SnTc2Br6 in P3
functional: r²SCAN
net magnetic moment: 0.00 μB per atom

PdZn15P32 in P1
functional: r²SCAN
net magnetic moment: 0.00 μB per atom

K3SbO3 in P2_13
functional: r2SCAN+rVV10
net magnetic moment: 0.00 μB per atom

ordered SrSn0.5Si0.5N2 in P2_1
functional: HSEsol
net magnetic moment: 0.00 μB per atom

CsBa7Ir12O38 in R3
functional: r²SCAN
net magnetic moment: 0.00 μB per atom

Y3NiAl3Si2 in P-62m
functional: r²SCAN
net magnetic moment: 0.00 μB per atom

Ca3Mg2WSi2O12 in I4_1/acd
functional: r²SCAN
net magnetic moment: 0.00 μB per atom

Mg4NbRh4Ga in R-3m
functional: r²SCAN
net magnetic moment: 0.00 μB per atom